Zn3Co4Mn2 (space group P-3m1, No. 164); r2SCAN; interband imaginary permittivity ε″ at 3 eV 16; interband imaginary permittivity ε″ at 5 eV 6.3
Al5Ca3 (space group P6_3/mmc, No. 194); r2SCAN; interband imaginary permittivity ε″ at 3 eV 12; interband imaginary permittivity ε″ at 5 eV 4.0
Al12Ir6Ca (space group R-3m, No. 166); r2SCAN; interband imaginary permittivity ε″ at 3 eV 14; interband imaginary permittivity ε″ at 5 eV 9.4
Au2AgMgSr (space group I-4m2, No. 119); r2SCAN; interband imaginary permittivity ε″ at 0.5 eV 84; interband imaginary permittivity ε″ at 0.75 eV 57; interband imaginary permittivity ε″ at 1 eV 25; interband imaginary permittivity ε″ at 1.25 eV 14; interband imaginary permittivity ε″ at 1.5 eV 11; interband imaginary permittivity ε″ at 2 eV 9.1
Ag6Pt (space group R-3m, No. 166); r2SCAN; interband imaginary permittivity ε″ at 0.5 eV 113; interband imaginary permittivity ε″ at 0.75 eV 31; interband imaginary permittivity ε″ at 1 eV 13; interband imaginary permittivity ε″ at 1.25 eV 7.9; interband imaginary permittivity ε″ at 1.5 eV 7.4; interband imaginary permittivity ε″ at 2 eV 8.3
InZn3Ba4 (space group I4/mmm, No. 139); r2SCAN; interband imaginary permittivity ε″ at 0.5 eV 57; interband imaginary permittivity ε″ at 0.75 eV 34; interband imaginary permittivity ε″ at 1 eV 25; interband imaginary permittivity ε″ at 1.25 eV 19; interband imaginary permittivity ε″ at 1.5 eV 13; interband imaginary permittivity ε″ at 2 eV 13
SrBa2SbN (space group P4/mmm, No. 123); r2SCAN+rVV10; interband imaginary permittivity ε″ at 0.5 eV 0.76; interband imaginary permittivity ε″ at 0.75 eV 0.63; interband imaginary permittivity ε″ at 1 eV 1.6; interband imaginary permittivity ε″ at 1.25 eV 2.6; interband imaginary permittivity ε″ at 1.5 eV 3.8; interband imaginary permittivity ε″ at 2 eV 5.1
TiVRuAl (space group F-43m); r2SCAN; interband imaginary permittivity ε″ at 3 eV 29; interband imaginary permittivity ε″ at 5 eV 8.5